crystal  space group  system  method  remark  result
tetragonal Cu3SbSe4  I-42m  -  WC  -  density of states within about 0.4 eV of the Fermi energy 0.403 states/eV per atom
L12 FePd3  Pm-3m  Zr substituting for Pd, 1 in 24  HSE03  -  density of states within about 0.4 eV of the Fermi energy 0.434 states/eV per atom; spin polarization around the Fermi energy -28.64 %; cell spin magnetic moment 33.3 μ_B; largest on-site spin moment 3.854 μ_B
C11b Ti2Pd  -  Pt-on-Pd substitution, 11.1% Pt-doped  PBEsol  -  density of states within about 0.4 eV of the Fermi energy 0.757 states/eV per atom
2H-NbS2  P63/mmc  Ir-on-Nb substitution, substituted fraction x = 1/8  vdW-DF3-opt1  doubtful: the cells may differ in a second way, such as a distortion that only some of them made, so their differences needn't come from the stated change  density of states within about 0.4 eV of the Fermi energy 0.401 states/eV per atom
tetragonal Ca4In2O  I41/amd  Pb-on-Ca substitution (13-fold site), substituted fraction x = 1/16  optB88-vdW  -  density of states within about 0.4 eV of the Fermi energy 0.372 states/eV per atom
trigonal TaNbC  P3m1  neutral vacant Ta site, cell size N_atoms = 27  r2SCAN  -  density of states within about 0.4 eV of the Fermi energy 0.421 states/eV per atom
tetragonal VNi2Ga  I4/mmm  W-on-vanadium substitution, substituted fraction x = 1/8  HSE06  doubtful: it relaxed to a cell whose proportions differ from the given one's by over 8%  density of states within about 0.4 eV of the Fermi energy 0.440 states/eV per atom
Y4AsSe3  Pm-3m  Cl substituting for Se, 1 in 12  r2SCAN  -  density of states within about 0.4 eV of the Fermi energy 0.450 states/eV per atom
Hf6ReW2Pt3  Cmmm  -  PBEsol  -  density of states within about 0.4 eV of the Fermi energy 0.608 states/eV per atom; shear modulus (VRH average) 71.71 GPa; isotropic Young's modulus in the Voigt–Reuss–Hill (VRH) scheme 192.1 GPa; highest Γ-point phonon frequency of the simulation cell 184.9 cm^-1; mixing enthalpy with respect to P4/mmm Hf2RePt and P4/mmm Hf2WPt 1.613 meV per atom; VRH Poisson's ratio 0.340
tetragonal CdCuSi2P4  I-4  -  r²SCAN+D3(BJ)  -  density of states within about 0.4 eV of the Fermi energy 0.447 states/eV per atom; mixing enthalpy with respect to I-42d CuSiP2 and I-42d CdSiP2 39.22 meV per atom
Ta2GaC MAX phase  P63/mmc  V substituting for Ta, 1 in 16  r²SCAN+rVV10  -  density of states within about 0.4 eV of the Fermi energy 0.355 states/eV per atom
Mg12AuIn3  P4/mmm  -  TM  -  density of states within about 0.4 eV of the Fermi energy 0.429 states/eV per atom